Computed values

The (10-10) surface of TiTaN2 (space group P-3m1) (10.2 Å film) was studied in DFT (PBEsol), where its work function equals 4.2 eV.
Within DFT (PBEsol), Ga incorporated on the Sn sublattice (site 1 of 2) in Sn3GeO8 (space group Immm, orthorhombic) (1 out of 6) is found to have a unit-cell edge length a of 6.214 Å, a b lattice parameter of 6.593 Å, a lattice constant c of 6.634 Å, an average nearest-neighbor distance at the 6-coordinate dopant site of 2.007 Å and a relative variation of the volume per atom of -1.629 %.